When AuCuRb2Se2 (C2/m) (uniaxially strained by -2% along [001]) is calculated with r²SCAN, the cell parameter a is 15.38 Å, the b-axis length is 5.152 Å, the c is 5.156 Å, the ρ_calc is 4.793 g cm⁻³, the average nearest-neighbor distance ⟨dNN⟩ is 2.710 Å and the minimum distance from Rb to its nearest neighbors is 3.473 Å.

When Nb10PbSn (C2/m) (uniaxially strained by -0.75% along [100]) is calculated with r²SCAN, the cell parameter a is 9.231 Å, the b-axis length is 6.998 Å, the c is 7.301 Å, the ρ_calc is 9.313 g cm⁻³, the average nearest-neighbor distance ⟨dNN⟩ is 2.850 Å and the minimum distance from Nb to its nearest neighbors is 2.841 Å.

When Pd5SSc (P4/mmm) is calculated with PBEsol, the cell parameter a is 3.950 Å, the c is 6.836 Å, the ρ_calc is 9.481 g cm⁻³ and the average nearest-neighbor distance ⟨dNN⟩ is 2.544 Å.

We ran r²SCAN on CaGeMg (F-43m) and found that its cell parameter a is 6.759 Å, its ρ_calc is 2.947 g cm⁻³ and its average nearest-neighbor distance ⟨dNN⟩ is 2.927 Å.

When ordered Hf0.5Zr0.5B2 (P6/mmm) is calculated with r²SCAN, the cell parameter a is 3.151 Å, the c is 7.035 Å, the ρ_calc is 8.591 g cm⁻³ and the average nearest-neighbor distance ⟨dNN⟩ is 2.056 Å.

When Cu2S3Si (Cmc21) (-2% (001) biaxial strain) is calculated with HSE06, the cell parameter a is 10.79 Å, the b-axis length is 6.296 Å, the c is 6.129 Å, the ρ_calc is 4.008 g cm⁻³, the average nearest-neighbor distance ⟨dNN⟩ is 2.160 Å and the minimum distance from Si to its nearest neighbors is 2.078 Å. Experimentally, Cu2S3Si (high-temperature form, Cmc21) has a = 3.684, c = 6.004 Å (298 K, on the paper's own axes). Experimentally, unstrained Cu2S3Si (high-temperature form, Cmc21) has a density of 3.81 g/cm³.

When HgBe3S2Se2 (Pmm2) (+0.8% biaxial strain in the (001) plane) is calculated with r²SCAN, the cell parameter a is 3.676 Å, the b-axis length is 3.710 Å, the c is 10.83 Å, the ρ_calc is 5.058 g cm⁻³, the average nearest-neighbor distance ⟨dNN⟩ is 2.228 Å and the minimum distance from Se to its nearest neighbors is 2.230 Å.

When Cu6S4Se4SnW (Imm2) is calculated with r²SCAN, the cell parameter a is 7.785 Å, the b-axis length is 7.842 Å, the c is 11.04 Å, the ρ_calc is 5.557 g cm⁻³ and the average nearest-neighbor distance ⟨dNN⟩ is 2.329 Å.

When ZnAl2Se4 (I-42m) (-1% biaxial strain in the (110) plane) is calculated with HSE06, the cell parameter a is 5.436 Å, the c is 11.27 Å, the ρ_calc is 4.340 g cm⁻³, the average nearest-neighbor distance ⟨dNN⟩ is 2.411 Å, the minimum distance from Zn to its nearest neighbors is 2.459 Å and the maximum distance from Zn to its first-shell neighbors is 2.462 Å. Experiment gives unstrained ZnAl2Se4 (I-4) a density of 4.37 g/cm³ (direct experimental density, not x-ray).

We ran r²SCAN on Ca2O3Zn (P-3m1) and found that its cell parameter a is 3.284 Å, its c is 7.870 Å, its ρ_calc is 4.372 g cm⁻³, its average nearest-neighbor distance ⟨dNN⟩ is 2.284 Å and its average bond length from Zn to its 6 closest atoms is 2.220 Å.

We ran HSE06 on ordered Cd0.75Zn0.25S0.5Te0.5 (P3m1) (under 1.5 GPa pressure) and found that its cell parameter a is 4.280 Å, its c is 14.05 Å, its ρ_calc is 5.378 g cm⁻³, its average nearest-neighbor distance ⟨dNN⟩ is 2.529 Å, its minimum distance from Te to its nearest neighbors is 2.636 Å and its maximum distance from Te to its first-shell neighbors is 2.814 Å.

We ran HSE06 on BCu2GaS4 (I-4) and found that its cell parameter a is 5.185 Å, its c is 9.814 Å, its ρ_calc is 4.228 g cm⁻³, its average nearest-neighbor distance ⟨dNN⟩ is 2.078 Å, its minimum distance from Ga to its nearest neighbors is 2.287 Å and its maximum distance from Ga to its first-shell neighbors is 2.287 Å.

When AsBaSb (Amm2) (under 3 GPa pressure) is calculated with r²SCAN, the cell parameter a is 4.406 Å, the b-axis length is 19.22 Å, the c is 4.342 Å, the ρ_calc is 6.035 g cm⁻³, the average nearest-neighbor distance ⟨dNN⟩ is 2.929 Å and the minimum distance from Sb to its nearest neighbors is 2.913 Å.

When CMgN2 (P63/mmc) is calculated with r²SCAN, the cell parameter a is 3.254 Å, the c is 9.422 Å, the ρ_calc is 2.473 g cm⁻³ and the average nearest-neighbor distance ⟨dNN⟩ is 1.467 Å.

We ran HSE06 on CaHfNa2Te4 (P2/m) (under 2 GPa pressure) and found that its cell parameter a is 7.487 Å, its b-axis length is 4.237 Å, its c is 7.663 Å, its ρ_calc is 5.564 g cm⁻³, its average nearest-neighbor distance ⟨dNN⟩ is 2.980 Å and its minimum distance from Hf to its nearest neighbors is 2.873 Å.

When ordered Hf0.5Ti0.5Se2 (P2/m) (under 2 GPa pressure) is calculated with r2SCAN+D3(BJ), the cell parameter a is 5.908 Å, the b-axis length is 3.619 Å, the c is 6.267 Å, the ρ_calc is 6.720 g cm⁻³, the average nearest-neighbor distance ⟨dNN⟩ is 2.571 Å and the minimum distance from Hf to its nearest neighbors is 2.630 Å.